Formula & Case & Method & Remark & log10 of the net turnover frequency in s⁻¹ at 150 °C, neglecting competing reactions & log10 of the net turnover frequency in s⁻¹ at 250 °C, neglecting competing reactions & log10 of the net turnover frequency in s⁻¹ at 350 °C, neglecting competing reactions \\
\hline
amorphous SiO2 with 4.1 OH/nm² & reaction O-H* + Hf(MeCp)2Me(OMe) → O-Hf(MeCp)2Me* + MeOH (Hf(MeCp)2Me(OMe) = methoxo(methyl)bis(methylcyclopentadienyl)hafnium) at a full inhibitor layer of bis(dimethylamino)dimethylsilane (bound by SiMe2(NMe2)2 + H* → SiC4H12N* + C2H7N; 2.1 per nm²), 10 Pa gas pressure, 1.45 nm² cell & transition-state theory on ωB97M-V//r2SCAN+rVV10 & not checked against measurements; one patch of a glass that a learned potential made; the slab has a lower form; with estimated vibrations & -9.0 & -8.4 & -8.0 \\